First-principles data

Task: estimate the r2SCAN result for iodine substituting for sulfur (I_{S}) (site 2 of 4) in MgZn7S4Se4 (space group Cm) (1 in every 8 substituted).
Answer: calculated gap between the highest occupied and lowest unoccupied levels 0.000 eV

Task: estimate the MACE-MPA-0 (machine-learned potential) result for La2Ir2Ni (space group Immm) (remark: without LO-TO splitting).
Answer: highest optical phonon frequency at Γ 214 cm^-1